Computed values

Within r2SCAN, a neutral Ti vacancy (V(Ti)) in TiIrSi₂ (#11) (32-atom cell, μi = μi(pure element)) is found to have an E_f of 1.2 eV.
Within LDA, a neutral C interstitial in IrRh2Al3 (Cmmm) (24-atom cell, from the pure elements) is found to have an E_f of 4.7 eV.
Within MACE-MPA-0 (machine-learned potential), a neutral Mo-on-S antisite (Mo(S)) in a sheet of MoS₂ (supercell size: 36 atoms, chemical potential limit: Mo-rich) is found to have an E_f of 3.1 eV.
Within optB88-vdW, a neutral Ta vacancy (site 2 of 2) in 4Hb-TaSe2 (P63/mmc) (36-atom cell, Se-rich) (remark: doubtful: it includes the strain energy of another functional's geometry) is found to have an E_f of 1.4 eV.
Within PBE, a neutral Nb vacancy (Vac(Nb)) in NbVC₂ (#166) (28-atom cell, μi = μi(pure element)) (remark: doubtful: it includes the strain energy of another functional's geometry) is found to have an E_f of 4.2 eV.
A neutral O vacancy (V(O)) (3-fold site) in polar orthorhombic HfO₂ (#29) (supercell size: 24 atoms, chemical potential limit: Hf-rich) was studied in PBEsol, where its E_f equals 1.1 eV.
Within rev-vdW-DF2, a neutral B vacancy (V(B)) in BPS₄ (#23) ((001) biaxial strain ε = +2.4%, 36-atom cell, relative to the pure elements) is found to have an E_f of 3.7 eV.
A neutral Sc vacancy (site 2 of 2) in Sc4InN5 (R-3m) (30-atom cell, from the pure elements) was studied in PET-OMat-S (machine-learned potential), where its E_f equals 9.1 eV.
A neutral Ag vacancy (V(Ag)) in rock-salt AgCl (supercell size: 32 atoms, chemical potential limit: Ag-rich) was studied in PBE (remark: doubtful: it includes the strain energy of another functional's geometry), where its E_f equals 0.2 eV.
Within r2SCAN, a neutral Zr-on-Nb antisite (Zr(Nb)) in ZrTiNbN₃ (#44) (30-atom cell, μi = μi(pure element)) is found to have an E_f of -1.5 eV.
A neutral Se vacancy (V(Se)) in Cd₄SSeTe₂ (#160) (32-atom cell, μi = μi(pure element)) was studied in PBEsol, where its E_f equals 2.7 eV.
Within r2SCAN, a neutral Ge vacancy (V(Ge)) (site 5 of 5) in ordered Ge₂.₅Si₀.₅N₄ (#6) (28-atom cell, μi = μi(pure element)) (remark: doubtful: it includes the strain energy of another functional's geometry) is found to have an E_f of 9.4 eV.
A neutral Zn-on-Sn antisite (Zn(Sn)) (site 2 of 2) in Sn₃ZnO₄ (#25) (32-atom cell, μi = μi(pure element)) was studied in r2SCAN+D3(BJ)-ATM (remark: doubtful: it includes the strain energy of another functional's geometry), where its E_f equals 0.5 eV.
A neutral O vacancy (V(O)) (site 2 of 2) in SiO₂ (#33) (supercell size: 24 atoms, chemical potential limit: Si-rich) was studied in PBE, where its E_f equals 0.9 eV.
A neutral P-on-Ge antisite in chalcopyrite ZnGeP2 (I-42d) (32-atom cell, from the pure elements) was studied in LDA (remark: doubtful: it includes the strain energy of another functional's geometry), where its E_f equals 1.3 eV.
The neutral H interstitial (Hᵢ) in ordered Ga₀.₅Al₀.₅P (#156) (36-atom cell, μi = μi(pure element)) was studied in MS2 (remark: doubtful: it includes the strain energy of another functional's geometry), where its E_f equals 2.3 eV.
Within PBE+D3(BJ), a neutral Zn vacancy (site 2 of 2) in CdZn2O3 (P3m1) (24-atom cell, from the pure elements) (remark: doubtful: it includes the strain energy of another functional's geometry) is found to have an E_f of 5.7 eV.
Within PET-OMat-S (machine-learned potential), a neutral S vacancy (V(S)) in ZrSiS (#129) (24-atom cell, μi = μi(pure element)) is found to have an E_f of 3.4 eV.
A neutral Al vacancy (V(Al)) in TiAl (#187) (supercell size: 36 atoms, chemical potential limit: Ti-rich) was studied in PET-OMat-S (machine-learned potential), where its E_f equals 1.9 eV.
A neutral Te vacancy (V(Te)) (next to 6 Sb) in a sheet of GeSb₂Te₄ (28-atom cell, μi = μi(pure element)) was studied in optB86b-vdW (remark: doubtful: it includes the strain energy of another functional's geometry), where its E_f equals 1.6 eV.
Within PET-OMat-S (machine-learned potential), a neutral S-on-Pb antisite (S(Pb)) (next to 4 S and 2 Se) in ordered PbS₀.₈Se₀.₂ (#12) (30-atom cell, μi = μi(pure element)) is found to have an E_f of 2.4 eV.
Within SevenNet-l3i5 (machine-learned potential), a neutral Hf vacancy (V(Hf)) (site 2 of 2) in Hf₃CN₂ (#12) (30-atom cell, μi = μi(pure element)) is found to have an E_f of 3.5 eV.
Within PBE, a neutral Te vacancy (V(Te)) (site 1 of 3) in Cd₂Zn₄S₃Te₃ (#8) (36-atom cell, μi = μi(pure element)) is found to have an E_f of 2.3 eV.
A neutral Zr-on-Hf antisite (Zr(Hf)) in ordered Hf₀.₅Zr₀.₅O₂ (#115) (24-atom cell, μi = μi(pure element)) was studied in PET-OMat-S (machine-learned potential), where its E_f equals 0.3 eV.